Relaxed structures from a DFT study of Al(dmap)I adsorbed on Al-terminated Ni2Al3(10-11)

They can include metastable forms and reference structures, such as a clean host or a free molecule. Learned potentials proposed many of the starting structures, and made any amorphous part.

A slab (Al61C5H12INNi30O), relaxed in rev-vdW-DF2 with the first 50 atoms held:
111
Lattice="11.7163 0 0 -5.5533 10.3166 0 0 0 27.5" pbc="T T F"
Al 5.361 1.13 6
Al 1.908 3.193 6
Al -1.546 5.256 6
Al 6.716 7.32 6
Al 3.262 9.383 6
Al 2.685 0.572 6.107
Al 8.154 1.882 6.054
Al -0.769 2.635 6.107
Al 4.7 3.946 6.054
Al 7.493 4.698 6.107
Al 1.246 6.009 6.054
Al 4.039 6.762 6.107
Al -2.208 8.072 6.054
Al 0.585 8.825 6.107
Al 6.055 10.136 6.054
Ni 9.837 0.777 7.418
Ni 6.383 2.841 7.418
Ni 2.929 4.904 7.418
Ni -0.524 6.967 7.418
Ni -3.978 9.031 7.418
Ni 7.162 0.221 7.528
Ni 3.708 2.284 7.528
Ni 0.254 4.348 7.528
Ni -3.2 6.411 7.528
Ni 5.063 8.474 7.528
Al 2.598 0.427 8.839
Al -0.856 2.49 8.839
Al 7.407 4.553 8.839
Al 3.953 6.617 8.839
Al 0.499 8.68 8.839
Al 5.391 1.179 8.892
Al 8.184 1.932 8.946
Al 1.937 3.243 8.892
Al 4.73 3.995 8.946
Al -1.517 5.306 8.892
Al 1.276 6.059 8.946
Al 6.746 7.369 8.892
Al -2.178 8.122 8.946
Al 3.292 9.433 8.892
Al 6.085 10.185 8.946
Ni 7.074 0.074 10.257
Ni 3.62 2.138 10.257
Ni 0.166 4.201 10.257
Ni -3.287 6.264 10.257
Ni 4.975 8.328 10.257
Ni 0.945 1.582 10.366
Ni 9.207 3.645 10.366
Ni 5.753 5.708 10.366
Ni 2.299 7.771 10.366
Ni -1.155 9.835 10.366
Al 4.662 3.851 11.64
Al 1.2 5.929 11.621
Al -2.26 7.993 11.632
Al 5.992 10.059 11.634
Al 2.61 0.439 11.709
Al 8.092 1.776 11.655
Al -0.838 2.495 11.692
Al 7.398 4.566 11.695
Al -1.492 5.347 11.726
Al 3.958 6.634 11.71
Al 0.52 8.714 11.736
Al 5.401 1.213 11.822
Al 1.963 3.281 11.769
Al 6.766 7.41 11.769
Al 3.319 9.456 11.819
Ni 9.109 3.486 13.095
Ni 9.874 0.878 13.244
Ni 0.854 1.389 13.196
Ni 5.624 5.542 13.2
Ni -0.511 7.002 13.199
Ni 2.158 7.593 13.224
Ni -1.239 9.634 13.228
Ni 6.452 2.902 13.263
Ni 3 4.97 13.258
Ni -3.956 9.12 13.261
Al 1.056 5.66 14.342
Al -0.723 2.704 14.44
Al 4.571 3.659 14.418
Al 7.515 4.753 14.447
Al -1.592 5.219 14.407
Al -2.408 7.775 14.383
Al 5.841 9.867 14.403
Al 2.747 0.61 14.467
Al 8.123 1.809 14.54
Al 1.933 3.143 14.473
Al 4.046 6.863 14.471
Al 6.676 7.31 14.476
Al 5.412 1.1 14.63
Al 0.457 8.605 14.599
Al 3.167 9.441 14.592
Al 6.967 0.038 16.501
O 0.414 8.691 16.481
H -0.384 6.025 16.837
I 8.557 2.63 17.163
H 1.747 7.264 17.204
C 0.786 7.739 17.494
C -0.279 6.678 17.714
H -1.255 7.148 17.912
H 3.483 8.59 17.885
H 3.879 10.241 18.416
N 1.821 9.758 18.528
H -0.007 6.04 18.57
C 3.253 9.364 18.629
C 0.948 8.573 18.754
H -0.05 8.948 19.033
H 6.045 0.816 19.443
H 7.765 1.282 19.501
C 7.068 0.442 19.581
H 1.344 7.973 19.592
H 3.463 8.988 19.645
H 1.608 10.291 20.576

A slab (Al61C5H12INNi30O), relaxed in rev-vdW-DF2 with the first 50 atoms held:
111
Lattice="11.7163 0 0 -5.5533 10.3166 0 0 0 27.5" pbc="T T F"
Al 5.361 1.13 6
Al 1.908 3.193 6
Al -1.546 5.256 6
Al 6.716 7.32 6
Al 3.262 9.383 6
Al 2.685 0.572 6.107
Al 8.154 1.882 6.054
Al -0.769 2.635 6.107
Al 4.7 3.946 6.054
Al 7.493 4.698 6.107
Al 1.246 6.009 6.054
Al 4.039 6.762 6.107
Al -2.208 8.072 6.054
Al 0.585 8.825 6.107
Al 6.055 10.136 6.054
Ni 9.837 0.777 7.418
Ni 6.383 2.841 7.418
Ni 2.929 4.904 7.418
Ni -0.524 6.967 7.418
Ni -3.978 9.031 7.418
Ni 7.162 0.221 7.528
Ni 3.708 2.284 7.528
Ni 0.254 4.348 7.528
Ni -3.2 6.411 7.528
Ni 5.063 8.474 7.528
Al 2.598 0.427 8.839
Al -0.856 2.49 8.839
Al 7.407 4.553 8.839
Al 3.953 6.617 8.839
Al 0.499 8.68 8.839
Al 5.391 1.179 8.892
Al 8.184 1.932 8.946
Al 1.937 3.243 8.892
Al 4.73 3.995 8.946
Al -1.517 5.306 8.892
Al 1.276 6.059 8.946
Al 6.746 7.369 8.892
Al -2.178 8.122 8.946
Al 3.292 9.433 8.892
Al 6.085 10.185 8.946
Ni 7.074 0.074 10.257
Ni 3.62 2.138 10.257
Ni 0.166 4.201 10.257
Ni -3.287 6.264 10.257
Ni 4.975 8.328 10.257
Ni 0.945 1.582 10.366
Ni 9.207 3.645 10.366
Ni 5.753 5.708 10.366
Ni 2.299 7.771 10.366
Ni -1.155 9.835 10.366
Al 8.117 1.794 11.64
Al 4.651 3.865 11.635
Al 1.188 5.935 11.645
Al 2.611 0.445 11.737
Al 5.43 1.223 11.743
Al -0.834 2.519 11.725
Al 7.425 4.587 11.718
Al -1.485 5.354 11.747
Al 3.971 6.642 11.71
Al 6.771 7.42 11.749
Al -2.272 7.982 11.689
Al 0.51 8.71 11.724
Al 6.013 10.044 11.664
Al 1.956 3.297 11.757
Al 3.317 9.475 11.766
Ni 0.832 1.412 13.196
Ni 9.095 3.463 13.176
Ni 5.629 5.501 13.197
Ni 2.202 7.596 13.166
Ni -1.258 9.652 13.191
Ni 9.909 0.841 13.278
Ni 6.45 2.928 13.252
Ni 2.97 5.012 13.255
Ni -0.513 7.069 13.3
Ni -3.904 9.102 13.301
Al 5.411 1.087 14.415
Al 8.023 1.621 14.419
Al 4.483 3.595 14.384
Al -1.586 5.251 14.414
Al 1.087 5.8 14.429
Al 6.729 7.283 14.409
Al 2.753 0.737 14.504
Al -0.762 2.684 14.496
Al 1.825 3.243 14.453
Al 7.521 4.753 14.486
Al 4.094 6.836 14.467
Al 0.642 8.87 14.48
Al 3.273 9.353 14.468
Al 5.941 9.895 14.515
Al -2.307 7.901 14.663
O -2.391 8.293 16.568
Al -3.062 10.017 16.747
H -1.815 5.632 17.165
H -0.139 9.955 17.291
H -0.569 7.754 17.391
C -1.641 7.735 17.674
I 6.154 9.902 17.667
H 4.958 1.275 17.808
C -2.064 6.313 17.991
C 5.006 0.225 18.127
H -3.151 6.266 18.159
N -1.914 10.075 18.48
H -1.541 5.956 18.893
C -1.898 8.643 18.881
H 5.673 0.13 19.002
H 3.04 1.644 19.215
H -2.893 8.414 19.294
C 3.102 0.606 19.569
H -1.14 8.472 19.668
H 2.096 0.264 19.839
H 3.766 0.561 20.448

A slab (Al61C5H12INNi30O), relaxed in rev-vdW-DF2 with the first 50 atoms held:
111
Lattice="11.7163 0 0 -5.5533 10.3166 0 0 0 27.5" pbc="T T F"
Al 5.361 1.13 6
Al 1.908 3.193 6
Al -1.546 5.256 6
Al 6.716 7.32 6
Al 3.262 9.383 6
Al 2.685 0.572 6.107
Al 8.154 1.882 6.054
Al -0.769 2.635 6.107
Al 4.7 3.946 6.054
Al 7.493 4.698 6.107
Al 1.246 6.009 6.054
Al 4.039 6.762 6.107
Al -2.208 8.072 6.054
Al 0.585 8.825 6.107
Al 6.055 10.136 6.054
Ni 9.837 0.777 7.418
Ni 6.383 2.841 7.418
Ni 2.929 4.904 7.418
Ni -0.524 6.967 7.418
Ni -3.978 9.031 7.418
Ni 7.162 0.221 7.528
Ni 3.708 2.284 7.528
Ni 0.254 4.348 7.528
Ni -3.2 6.411 7.528
Ni 5.063 8.474 7.528
Al 2.598 0.427 8.839
Al -0.856 2.49 8.839
Al 7.407 4.553 8.839
Al 3.953 6.617 8.839
Al 0.499 8.68 8.839
Al 5.391 1.179 8.892
Al 8.184 1.932 8.946
Al 1.937 3.243 8.892
Al 4.73 3.995 8.946
Al -1.517 5.306 8.892
Al 1.276 6.059 8.946
Al 6.746 7.369 8.892
Al -2.178 8.122 8.946
Al 3.292 9.433 8.892
Al 6.085 10.185 8.946
Ni 7.074 0.074 10.257
Ni 3.62 2.138 10.257
Ni 0.166 4.201 10.257
Ni -3.287 6.264 10.257
Ni 4.975 8.328 10.257
Ni 0.945 1.582 10.366
Ni 9.207 3.645 10.366
Ni 5.753 5.708 10.366
Ni 2.299 7.771 10.366
Ni -1.155 9.835 10.366
Al 4.662 3.864 11.632
Al 1.205 5.924 11.635
Al -2.257 7.985 11.646
Al 5.998 10.067 11.638
Al 2.613 0.448 11.705
Al 5.411 1.231 11.746
Al 8.095 1.787 11.686
Al -0.853 2.506 11.71
Al -1.477 5.342 11.749
Al 3.97 6.646 11.718
Al 0.523 8.718 11.732
Al 3.326 9.479 11.746
Al 1.962 3.28 11.78
Al 7.433 4.592 11.756
Al 6.762 7.429 11.755
Ni 0.848 1.398 13.194
Ni 9.083 3.465 13.222
Ni 5.636 5.537 13.191
Ni 2.18 7.578 13.191
Ni -1.265 9.633 13.199
Ni 9.856 0.881 13.292
Ni 6.469 2.889 13.26
Ni 2.987 4.984 13.266
Ni -0.48 7.044 13.255
Ni -3.934 9.139 13.251
Al 5.442 1.054 14.41
Al -0.703 2.729 14.437
Al 4.555 3.632 14.372
Al -1.597 5.258 14.437
Al 1.062 5.702 14.399
Al 6.695 7.326 14.449
Al -2.398 7.79 14.423
Al 3.176 9.401 14.412
Al 5.862 9.863 14.394
Al 2.765 0.656 14.456
Al 1.915 3.168 14.495
Al 4.073 6.846 14.476
Al 0.587 8.815 14.524
Al 7.425 4.748 14.594
Al 8.088 1.735 14.686
O 8.258 2.113 16.575
Al 8.014 3.933 16.898
H 5.551 2.253 17.111
H 3.841 9.975 17.139
H 7.11 0.572 17.333
C 7.961 1.198 17.663
H 4.971 3.848 17.656
C 9.155 0.319 17.985
C 5.482 2.929 17.976
H 10.036 0.941 18.207
I -1.585 4.793 18.182
N 6.836 3.27 18.481
H 4.893 2.44 18.771
C 7.572 2.041 18.887
H 3.382 10 18.858
H 6.213 5.124 19.273
H 8.482 2.375 19.408
H 6.961 1.443 19.587
C 6.708 4.207 19.62
H 7.705 4.462 19.998
H 6.104 3.75 20.422

A slab (Al61C5H12INNi30O), relaxed in rev-vdW-DF2 with the first 50 atoms held:
111
Lattice="11.7163 0 0 -5.5533 10.3166 0 0 0 27.5" pbc="T T F"
Al 5.361 1.13 6
Al 1.908 3.193 6
Al -1.546 5.256 6
Al 6.716 7.32 6
Al 3.262 9.383 6
Al 2.685 0.572 6.107
Al 8.154 1.882 6.054
Al -0.769 2.635 6.107
Al 4.7 3.946 6.054
Al 7.493 4.698 6.107
Al 1.246 6.009 6.054
Al 4.039 6.762 6.107
Al -2.208 8.072 6.054
Al 0.585 8.825 6.107
Al 6.055 10.136 6.054
Ni 9.837 0.777 7.418
Ni 6.383 2.841 7.418
Ni 2.929 4.904 7.418
Ni -0.524 6.967 7.418
Ni -3.978 9.031 7.418
Ni 7.162 0.221 7.528
Ni 3.708 2.284 7.528
Ni 0.254 4.348 7.528
Ni -3.2 6.411 7.528
Ni 5.063 8.474 7.528
Al 2.598 0.427 8.839
Al -0.856 2.49 8.839
Al 7.407 4.553 8.839
Al 3.953 6.617 8.839
Al 0.499 8.68 8.839
Al 5.391 1.179 8.892
Al 8.184 1.932 8.946
Al 1.937 3.243 8.892
Al 4.73 3.995 8.946
Al -1.517 5.306 8.892
Al 1.276 6.059 8.946
Al 6.746 7.369 8.892
Al -2.178 8.122 8.946
Al 3.292 9.433 8.892
Al 6.085 10.185 8.946
Ni 7.074 0.074 10.257
Ni 3.62 2.138 10.257
Ni 0.166 4.201 10.257
Ni -3.287 6.264 10.257
Ni 4.975 8.328 10.257
Ni 0.945 1.582 10.366
Ni 9.207 3.645 10.366
Ni 5.753 5.708 10.366
Ni 2.299 7.771 10.366
Ni -1.155 9.835 10.366
Al 8.095 1.815 11.607
Al 4.659 3.86 11.622
Al 1.204 5.918 11.628
Al 5.996 10.053 11.634
Al 2.606 0.442 11.713
Al -0.848 2.519 11.719
Al 7.433 4.6 11.745
Al 3.976 6.633 11.713
Al -2.255 7.988 11.663
Al 0.514 8.699 11.719
Al 5.406 1.211 11.821
Al 1.959 3.276 11.762
Al -1.478 5.345 11.755
Al 6.764 7.423 11.756
Al 3.308 9.468 11.774
Ni 9.892 0.84 13.241
Ni 0.814 1.386 13.172
Ni 6.421 2.932 13.19
Ni 9.072 3.455 13.214
Ni 2.962 4.981 13.229
Ni 5.655 5.499 13.225
Ni 2.193 7.563 13.167
Ni -0.475 7.046 13.258
Ni -3.923 9.111 13.272
Ni -1.247 9.664 13.259
Al 7.954 1.541 14.317
Al 4.485 3.644 14.379
Al -1.605 5.248 14.436
Al 1.075 5.717 14.405
Al 6.741 7.255 14.433
Al 5.887 9.843 14.42
Al 2.699 0.668 14.468
Al -0.759 2.684 14.476
Al 1.865 3.167 14.463
Al 4.074 6.781 14.474
Al -2.35 7.82 14.46
Al 0.662 8.844 14.491
Al 3.263 9.322 14.48
Al 5.357 1.089 14.666
Al 7.457 4.604 14.654
O 7.214 3.967 16.451
Al 5.979 2.558 16.64
H 8.886 1.773 17.124
H -3.382 6.391 17.167
H 9.087 4.045 17.319
H 7.942 0.303 17.477
C 8.044 4.29 17.601
I 4.024 4.003 17.764
C 8.3 1.254 17.896
C 7.941 5.758 17.974
H 6.891 6.029 18.16
N 7.138 2.082 18.307
H 8.949 1.06 18.769
C 7.582 3.418 18.778
H 6.019 0.414 18.948
H -3.186 5.954 18.884
H 6.716 3.893 19.262
C 6.375 1.37 19.356
H 8.395 3.316 19.521
H 5.511 1.977 19.653
H 7.018 1.176 20.231
